hybrid DFT (HSE06) run on Hf₃ZrIr₄Sb₄ (P4̄2m, No. 111) finished: theoretical band-gap energy = 0.00 eV
hybrid DFT (HSE06) run on Y₃ScRh₄Te₄ (P4̄3m, No. 215) finished: theoretical band-gap energy = 0.99 eV
hybrid DFT (HSE06) run on MoCuAl4 (P4/mmm) finished: theoretical band-gap energy = 0.00 eV
hybrid DFT (HSE06) run on LiSrBi (P4/nmm), (100) surface, 12.0 Å film finished: theoretical band-gap energy = 0.71 eV
hybrid DFT (HSE06) run on RbNa2Bi (Fm-3m), (110) surface, 14.1 Å film finished: theoretical band-gap energy = 0.26 eV
DFT (r2SCAN) run on RbCl2 (I4/mmm) finished: theoretical band-gap energy = 2.75 eV
HISS run on Mg₂LaZn₂, film, in (100) orientation,, about 9 Å thick (on the ordered crystal's own axes), with Y for the outermost La finished: theoretical band-gap energy = 0.00 eV
DFT (r2SCAN) run on Ca₂SnS₂O₂ (Pbam, No. 55) finished: theoretical band-gap energy = 1.25 eV
DFT-PBEsol run on LaNiO₆I (P312, No. 149) finished: theoretical band-gap energy = 1.14 eV
mBEEF run on Zn3Al (P4/mmm), (110) surface, 5.9 Å film finished: theoretical band-gap energy = 0.00 eV
GW (G0W0 from PBE) run on Na₂BeGeCl₆ (R3, No. 146) finished: theoretical band-gap energy = 6.22 eV
hybrid DFT (HSE06) run on (110) fluorite protactinium dioxide surface, 7.6 Å film finished: theoretical band-gap energy = 0.00 eV
HISS run on (001) Au₃Ag₂Zn₂ surface (C2/m, No. 12), 6.3 Å film finished: theoretical band-gap energy = 0.00 eV
DFT (r2SCAN) run on Mg4In4Sn (I4/mmm) finished: theoretical band-gap energy = 0.00 eV
hybrid DFT (HSE06) run on (112̄0) SrLaCu₂Sb₂ surface (P3̄m1, No. 164), 8.8 Å film finished: theoretical band-gap energy = 0.00 eV
DFT (r2SCAN) run on Fe₂Pt₆Ni (Fmmm, No. 69) finished: theoretical band-gap energy = 0.00 eV